DFT results

BaBe2(BO3)2 in Fddd / DFT-r2SCAN / position of the strongest infrared absorption band: 1275 1/cm / band strength A of the most intense IR absorption: 2255 km/mol / total infrared absorption intensity: 9128 km/mol / wavenumber of the highest-lying longitudinal polar phonon: 1459 1/cm
BaCaGa4O8 in Imm2 / DFT-r2SCAN / position of the strongest infrared absorption band: 651 1/cm / band strength A of the most intense IR absorption: 892 km/mol / total infrared absorption intensity: 7756 km/mol / wavenumber of the highest-lying longitudinal polar phonon: 807 1/cm
MoTeSe in R3m / r2SCAN+rVV10 and r2SCAN / position of the strongest infrared absorption band: 262 1/cm / band strength A of the most intense IR absorption: 154 km/mol / total infrared absorption intensity: 190 km/mol / wavenumber of the highest-lying longitudinal polar phonon: 325 1/cm
Mg5Se4S in Immm / DFT-r2SCAN / position of the strongest infrared absorption band: 205 1/cm / band strength A of the most intense IR absorption: 1034 km/mol / total infrared absorption intensity: 4861 km/mol / wavenumber of the highest-lying longitudinal polar phonon: 348 1/cm
Ba2Cu2ZrS5 in C2/m / DFT-r2SCAN / position of the strongest infrared absorption band: 123 1/cm / band strength A of the most intense IR absorption: 1176 km/mol / total infrared absorption intensity: 4217 km/mol / wavenumber of the highest-lying longitudinal polar phonon: 334 1/cm
chalcopyrite NaPN2 / DFT-r2SCAN / position of the strongest infrared absorption band: 1029 1/cm / band strength A of the most intense IR absorption: 1967 km/mol / total infrared absorption intensity: 4920 km/mol / wavenumber of the highest-lying longitudinal polar phonon: 1202 1/cm
α-Zr2N2S / DFT-r2SCAN / position of the strongest infrared absorption band: 491 1/cm / band strength A of the most intense IR absorption: 5481 km/mol / total infrared absorption intensity: 8447 km/mol / wavenumber of the highest-lying longitudinal polar phonon: 690 1/cm
ZrNF in P21/c / DFT-r2SCAN / position of the strongest infrared absorption band: 460 1/cm / band strength A of the most intense IR absorption: 1467 km/mol / total infrared absorption intensity: 4316 km/mol / wavenumber of the highest-lying longitudinal polar phonon: 829 1/cm
InGaF4 in C2/c / DFT-r2SCAN / position of the strongest infrared absorption band: 519 1/cm / band strength A of the most intense IR absorption: 350 km/mol / total infrared absorption intensity: 1826 km/mol / wavenumber of the highest-lying longitudinal polar phonon: 597 1/cm
BaSrV4N8 in P-31m / DFT-r2SCAN / position of the strongest infrared absorption band: 665 1/cm / band strength A of the most intense IR absorption: 18375 km/mol / total infrared absorption intensity: 32144 km/mol / wavenumber of the highest-lying longitudinal polar phonon: 1035 1/cm
Mg2V3O8 in C2/m / r2SCAN+U and HSE06 / position of the strongest infrared absorption band: 228 1/cm / band strength A of the most intense IR absorption: 2509 km/mol / total infrared absorption intensity: 15168 km/mol / wavenumber of the highest-lying longitudinal polar phonon: 846 1/cm
AgAlGeTe4 in I-4 / r2SCAN+rVV10 and r2SCAN / position of the strongest infrared absorption band: 315 1/cm / band strength A of the most intense IR absorption: 518 km/mol / total infrared absorption intensity: 1172 km/mol / wavenumber of the highest-lying longitudinal polar phonon: 324 1/cm
beta-ytterbium borate / r2SCAN and HSE06 / position of the strongest infrared absorption band: 1218 1/cm / band strength A of the most intense IR absorption: 2912 km/mol / total infrared absorption intensity: 4455 km/mol / wavenumber of the highest-lying longitudinal polar phonon: 1382 1/cm
InGaN2 in Pmc21 / DFT-r2SCAN / position of the strongest infrared absorption band: 487 1/cm / band strength A of the most intense IR absorption: 1235 km/mol / total infrared absorption intensity: 3844 km/mol / wavenumber of the highest-lying longitudinal polar phonon: 683 1/cm
Li5SbO5 in C2/m / DFT-r2SCAN / position of the strongest infrared absorption band: 355 1/cm / band strength A of the most intense IR absorption: 1494 km/mol / total infrared absorption intensity: 6436 km/mol / wavenumber of the highest-lying longitudinal polar phonon: 817 1/cm
farringtonite trimagnesium phosphate in P21/c / DFT-r2SCAN / position of the strongest infrared absorption band: 1080 1/cm / band strength A of the most intense IR absorption: 1674 km/mol / total infrared absorption intensity: 7860 km/mol / wavenumber of the highest-lying longitudinal polar phonon: 1192 1/cm
alpha-iron(II) sulfate / r2SCAN+U and HSE06 / position of the strongest infrared absorption band: 1024 1/cm / band strength A of the most intense IR absorption: 1200 km/mol / total infrared absorption intensity: 4112 km/mol / wavenumber of the highest-lying longitudinal polar phonon: 1246 1/cm
CaAuF4 in I4/mcm / r2SCAN and HSE06 / position of the strongest infrared absorption band: 294 1/cm / band strength A of the most intense IR absorption: 468 km/mol / total infrared absorption intensity: 1523 km/mol / wavenumber of the highest-lying longitudinal polar phonon: 503 1/cm
Li2SrSnS4 in I-42m / DFT-r2SCAN / position of the strongest infrared absorption band: 350 1/cm / band strength A of the most intense IR absorption: 1766 km/mol / total infrared absorption intensity: 2922 km/mol / wavenumber of the highest-lying longitudinal polar phonon: 425 1/cm
MgGe2O5 in P-1 / DFT-r2SCAN / position of the strongest infrared absorption band: 451 1/cm / band strength A of the most intense IR absorption: 646 km/mol / total infrared absorption intensity: 5609 km/mol / wavenumber of the highest-lying longitudinal polar phonon: 873 1/cm
ZnIn2Te4 in I-42m / r2SCAN+rVV10 and r2SCAN / position of the strongest infrared absorption band: 160 1/cm / band strength A of the most intense IR absorption: 450 km/mol / total infrared absorption intensity: 961 km/mol / wavenumber of the highest-lying longitudinal polar phonon: 196 1/cm
Ba2TeO5 in C2 / DFT-r2SCAN / position of the strongest infrared absorption band: 692 1/cm / band strength A of the most intense IR absorption: 714 km/mol / total infrared absorption intensity: 3839 km/mol / wavenumber of the highest-lying longitudinal polar phonon: 753 1/cm
Sr2Ag2TeSeF2 in P4mm / DFT-r2SCAN / position of the strongest infrared absorption band: 275 1/cm / band strength A of the most intense IR absorption: 634 km/mol / total infrared absorption intensity: 1928 km/mol / wavenumber of the highest-lying longitudinal polar phonon: 352 1/cm
Al2Si2O5(OH)4 in P1 / r2SCAN+rVV10 and r2SCAN / position of the strongest infrared absorption band: 3814 1/cm / band strength A of the most intense IR absorption: 1224 km/mol / total infrared absorption intensity: 11464 km/mol / wavenumber of the highest-lying longitudinal polar phonon: 3838 1/cm
GaAlS3 in Cmc21 / r2SCAN+rVV10 and r2SCAN / position of the strongest infrared absorption band: 345 1/cm / band strength A of the most intense IR absorption: 858 km/mol / total infrared absorption intensity: 2325 km/mol / wavenumber of the highest-lying longitudinal polar phonon: 468 1/cm
Gd2S3 (gadolinium sesquisulfide) in Pnma / r2SCAN and PBEsol / position of the strongest infrared absorption band: 202 1/cm / band strength A of the most intense IR absorption: 625 km/mol / total infrared absorption intensity: 2596 km/mol / wavenumber of the highest-lying longitudinal polar phonon: 337 1/cm
Sr2GeSe4 in P21 / r2SCAN+rVV10 and r2SCAN / position of the strongest infrared absorption band: 280 1/cm / band strength A of the most intense IR absorption: 206 km/mol / total infrared absorption intensity: 1248 km/mol / wavenumber of the highest-lying longitudinal polar phonon: 308 1/cm
NiPS4 in P-1 / r2SCAN+rVV10 and PBEsol+U / position of the strongest infrared absorption band: 601 1/cm / band strength A of the most intense IR absorption: 975 km/mol / total infrared absorption intensity: 3225 km/mol / wavenumber of the highest-lying longitudinal polar phonon: 640 1/cm
Sr2Cu2CoO2S2 in I4/mmm / r2SCAN and PBEsol+U / position of the strongest infrared absorption band: 323 1/cm / band strength A of the most intense IR absorption: 1259 km/mol / total infrared absorption intensity: 4251 km/mol / wavenumber of the highest-lying longitudinal polar phonon: 579 1/cm
Ca2BiNbO6 in Cmc21 / DFT-r2SCAN / position of the strongest infrared absorption band: 698 1/cm / band strength A of the most intense IR absorption: 1213 km/mol / total infrared absorption intensity: 7286 km/mol / wavenumber of the highest-lying longitudinal polar phonon: 843 1/cm
ZnS (zinc sulphide) in P63mc / DFT-r2SCAN / position of the strongest infrared absorption band: 273 1/cm / band strength A of the most intense IR absorption: 352 km/mol / total infrared absorption intensity: 536 km/mol / wavenumber of the highest-lying longitudinal polar phonon: 343 1/cm [observed: ZnS (zincblende, F-43m): zone-centre LO phonon = 352 cm⁻¹ (298 K)]
tetrarooseveltite (bismuth(III) arsenate) / DFT-r2SCAN / position of the strongest infrared absorption band: 743 1/cm / band strength A of the most intense IR absorption: 2320 km/mol / total infrared absorption intensity: 5907 km/mol / wavenumber of the highest-lying longitudinal polar phonon: 861 1/cm